r2SCAN+U predicts that Ca2TiReO6 (P21/m) has an average partial charge on calcium by Bader partitioning of 1.60 e, an average partial charge on titanium by Bader partitioning of 2.34 e, an average partial charge on rhenium by Bader partitioning of 2.27 e and an average partial charge on oxygen by Bader partitioning of -1.30 e. r2SCAN+rVV10 predicts that C20H14ClNO4 (P-1) has an average partial charge on carbon by Bader partitioning of 0.26 e, an average partial charge on hydrogen by Bader partitioning of 0.08 e, an average partial charge on oxygen by Bader partitioning of -1.19 e, an average partial charge on nitrogen by Bader partitioning of -1.28 e and an average partial charge on chlorine by Bader partitioning of -0.25 e. r2SCAN+U+rVV10 gives CsCoMnCl6 (C2) an average partial charge on cesium by Bader partitioning of 0.90 e, an average partial charge on cobalt by Bader partitioning of 1.28 e, an average partial charge on manganese by Bader partitioning of 1.62 e and an average partial charge on chlorine by Bader partitioning of -0.63 e. r²SCAN predicts that Be2TeSe (P-4m2) has an average partial charge on beryllium by Bader partitioning of 1.60 e, an average partial charge on tellurium by Bader partitioning of -1.55 e and an average partial charge on selenium by Bader partitioning of -1.64 e. r2SCAN+rVV10 predicts that ZnGa2Te2Se2 (P1) has an average partial charge on zinc by Bader partitioning of 0.69 e, an average partial charge on gallium by Bader partitioning of 0.88 e, an average partial charge on tellurium by Bader partitioning of -0.48 e and an average partial charge on selenium by Bader partitioning of -0.75 e. r²SCAN gives HgSbF6 (P42/mcm) an average partial charge on mercury by Bader partitioning of 0.92 e, an average partial charge on antimony by Bader partitioning of 3.38 e and an average partial charge on fluorine by Bader partitioning of -0.72 e. r²SCAN gives Zr2IrZn (P21/m) an average partial charge on zirconium by Bader partitioning of 1.54 e, an average partial charge on iridium by Bader partitioning of -2.34 e and an average partial charge on zinc by Bader partitioning of -0.74 e. r2SCAN+U predicts that K2FeO4 (Pnma) has an average partial charge on potassium by Bader partitioning of 0.88 e, an average partial charge on iron by Bader partitioning of 1.85 e and an average partial charge on oxygen by Bader partitioning of -0.90 e.